Simulation summary

Cd3ZnSe4 [P-43m, no. 215], (100)-oriented surface by r2SCAN+rVV10 → surface energy σ 0.61 J m⁻²
La4O4S3 [Amm2, no. 38], (100)-oriented surface by r2SCAN+rVV10 → surface energy σ 1.02 J m⁻²
BTe [P63/mmc] by r2SCAN+rVV10 → E_exf 17.4 meV/Å², E_exf (no vdW term) 2.53 meV/Å²
Zr3Ta3N [Fd-3m, no. 227], interstitial P (P_i) by DFT (r2SCAN) → change in the cell's net magnetic moment due to a single phosphorus interstitial 0.00 μB
AgNb31N32 [Pm-3m, no. 221] by DFT (r2SCAN) → E_f -1.05 eV per atom
Ti3SnN2 [P63/mmc, no. 194], (10-10)-oriented surface by DFT (r2SCAN) → work function φ 3.36 eV
VZn2Al [P4/mmm, no. 123], (112)-oriented surface by DFT (r2SCAN) → surface energy σ 1.76 J m⁻²
smirnite (Bi2O2(TeO3)) by the study of doping limits (r2SCAN+rVV10, against HSE06's band edges) → E_C − E_F at the n-type doping limit 0.79 eV, p-type Fermi-level pinning energy above the valence-band maximum 1.42 eV